Crystal & Space group & Case & Theory & Remark & Result \\
\hline
FeCo$_{2}$NiSe$_{6}$ & R3 & - & LDA & - & electronic DOS in a window of about ±0.4 eV centered on the Fermi energy 0.760 states/eV per atom \\
NbIn & I4/mmm & neutral niobium-site vacancy, supercell size: 24 atoms & r2SCAN & - & electronic DOS in a window of about ±0.4 eV centered on the Fermi energy 0.579 states/eV per atom \\
La2AgAl7 & P-4m2 & - & r2SCAN+D3(BJ)-ATM+SOC & - & electronic DOS in a window of about ±0.4 eV centered on the Fermi energy 0.340 states/eV per atom \\
ZrTiTeSe$_{2}$S & P2/m & - & LDA & - & electronic DOS in a window of about ±0.4 eV centered on the Fermi energy 0.339 states/eV per atom \\
NbS (niobium monosulfide) & P$\bar{3}$m1 & titanium substitutional on niobium, 1 out of 18 & LDA & - & electronic DOS in a window of about ±0.4 eV centered on the Fermi energy 0.626 states/eV per atom \\
Zr$_{2}$BiO$_{2}$ & I4/mmm & - & PBEsol & doubtful: it relaxed to a cell whose proportions differ from the given one's by over 8% & electronic DOS in a window of about ±0.4 eV centered on the Fermi energy 0.332 states/eV per atom \\
MgCu$_{2}$O$_{4}$ & Imma & - & optB86b-vdW & - & electronic DOS in a window of about ±0.4 eV centered on the Fermi energy 0.750 states/eV per atom; spin polarization around the Fermi energy -4.34 %; max. atomic spin moment m$_{s}$ 0.099 Bohr magnetons \\
RuB (ruthenium monoboride) & Immm & iron substitutional on ruthenium, 25% Fe substitution & BLYP & - & electronic DOS in a window of about ±0.4 eV centered on the Fermi energy 0.414 states/eV per atom \\
Sn$_{2}$Ge$_{5}$ & P$\bar{1}$ & phosphorus substitutional on germanium (site 2 of 5), 1 out of 20 & OFR2 & - & electronic DOS in a window of about ±0.4 eV centered on the Fermi energy 0.148 states/eV per atom \\
Sr$_{3}$ZrAl$_{2}$O$_{9}$ & P$\bar{3}$m1 & zinc substitutional on aluminum, 1 out of 4 & r2SCAN+SOC & - & electronic DOS in a window of about ±0.4 eV centered on the Fermi energy 0.634 states/eV per atom \\
Ba2Sr3Ca4 & C2/m & - & HSE06 & - & electronic DOS in a window of about ±0.4 eV centered on the Fermi energy 1.066 states/eV per atom \\
Pt$_{4}$Ni$_{4}$Ge$_{5}$Si$_{3}$ & Cm & neutral germanium-site vacancy (site 3 of 4), supercell size: 32 atoms & LDA & - & electronic DOS in a window of about ±0.4 eV centered on the Fermi energy 0.347 states/eV per atom \\